HgZn3S3Se (R3m), (11-20) surface, 3.9 Å film | HISS | ionization potential 6.86 eV
MgTe₃Zn₂ (1 0 0) (I-4m2, No. 119), film 8.7 angstroms in thickness | DFT-LDA | ionization potential 5.61 eV
CaMgP₄Si₂ (1 0 0) (I-4, No. 82), film 15.8 angstroms in thickness | TASK | ionization potential 5.56 eV
NaCl-type radium oxide (1 1 0), film 22.1 angstroms in thickness | TPSS | ionization potential 2.40 eV
MgO₄Sn₃, neutral Mg vacancy (V_Mg) in a sheet, 32 atoms/cell | LAK (remark: doubtful) | ionization potential 5.41 eV
SrAg2Te2 (P-3m1), (11-20) surface, 11.6 Å film | r2SCAN+rVV10 | ionization potential 4.55 eV
zinc diarsenide (0 0 1) (P4₃2₁2, No. 96), film 19.3 angstroms in thickness | HSE06 hybrid DFT | ionization potential 5.07 eV
AgInP₂Se₆ (P-31c, No. 163), sheet, number of layers: 2 | DFT-LDA | ionization potential 5.53 eV
Cu₂S₃Si (0 1 0) (Fdd2, No. 43), film 16.5 angstroms in thickness | SG4 | ionization potential 5.04 eV
1T-Li₂NiO₂ (0001), film 14.8 angstroms in thickness | WC | ionization potential 2.33 eV
Br₂Cl₄Rb₂Zr (0 1 0) (C2/m, No. 12), film 14.5 angstroms in thickness | rev-vdW-DF2 | ionization potential 7.08 eV
Cs₄O₄Ru (0 1 0) (C2/m, No. 12), film 9.9 angstroms in thickness | HISS | ionization potential 4.37 eV